Computed values

Na3MnO3 in P21/c by PBE+U => energy of formation -1.78 eV/atom
HfVO4 in R-3m, on the lattice of HfZrO4 by DFT (PBEsol) => net moment 0.17 μB/atom
tetragonal Ba₂PbZrO₆ in P4/mmm by MACE-MPA-0 (machine-learned potential) => elastic constant C44 57.91 GPa
monoclinic HfTi₂RuO₈ in Pm by DFT (PBEsol) (remark: doubtful) => energy of formation -2.63 eV/atom
trigonal InAl₅P₆ in P3m1 by DFT (PBEsol) => transverse speed of sound in a polycrystal 3.893 km/s, elastic Debye temperature 466.3 K
trigonal WMoS₃Te in P3m1 by PBE+D3(BJ) => mean electron mass 0.57 m_e
trigonal Ru₂PtAg in P3m1, -3% biaxial strain in the (0001) plane by DFT (PBEsol) => density of states within about 0.4 eV of the Fermi level 0.656 states/eV per atom, mean in-plane stress, positive in tension -19.14 GPa
rhombohedral Sn₃Si₂Ge₅ in R3m by DFT (PBE) => volume 26.7 Å³/atom
orthorhombic Mg₂Cd₃O₅ in Imm2 by optB88-vdW => mean electron mass 0.17 m_e
orthorhombic BiSbSeTe₂ in Imm2 by DFT (PBE) => energy of formation -0.04 eV/atom
cubic HAlO₂ in Pa3̄ by PET-OMat-S+D3(BJ) (machine-learned potential) => bulk modulus 215 GPa; vs lab value: HAlO2 (phase not stated): bulk modulus = 134 GPa
hexagonal NbSSe in P6̄m2, P-6m2 order with 30% unlike pairs by DFT (PBE) => theoretical band gap 0.00 eV
monoclinic Rb₂TaNbO₆ in Pm by DFT (PBEsol) => energy of formation -2.63 eV/atom
rhombohedral Na₄PtPdF₁₂ in R3̄m by DFT (PBE) => volume 14.3 Å³/atom
rhombohedral Li₂ScNbRh₄ in R3̄m by MS2 => density of states within about 0.2 eV of the Fermi level 0.518 states/eV per atom
hexagonal Sc₂InPAs₂ in P6̄m2 by SevenNet-l3i5 (machine-learned potential) => energy of formation -0.59 eV/atom